Computed values

Within r²SCAN ΔSCF on r²SCAN+rVV10 geometries, a surface Al atom (bonded to 4 O, and to Cl of the adsorbate; 1.0 Å below the adsorbate-free surface's top heavy atom) beside reacted ZrCl4 (split into Cl3Zr (on Al and O) and Cl (on Al)) on bare, unpassivated amorphous Al2O3 (adsorbed at a surface density of 0.90 × 10¹⁴ per cm²) (remark: its lab check passed, but had no case like this; one small patch, and a learned potential made the glass; its calibration, in a metal, may not carry over; other products may be lower) is found to have an Al 2p3/2 BE (vs. E_vac of the adsorbate-free surface, one-point calibration to experiment) of 80.36 eV.
Within HSE06 ΔSCF on r²SCAN+rVV10 geometries, a surface Al atom (bonded to 3 N, and to Cl of the adsorbate; 1.7 Å below the adsorbate-free surface's top heavy atom; one of 3 alike) beside intact adsorbed SiCl4 on AlN(0001), with three F for every four top Al atoms (coverage 1.00 per nm²) (remark: its lab check passed, but had no case like this; the slab has an unscreened polarization field; the slab's own field lowers the top's lines by roughly 0.55 eV against the substrate's; its calibration, in a metal, may not carry over; at best metastable, as a reacted form is lower; a bond of the surface opens) is found to have an Al 2p3/2 BE (vs. E_vac of the adsorbate-free surface, one-point calibration to experiment) of 80.58 eV.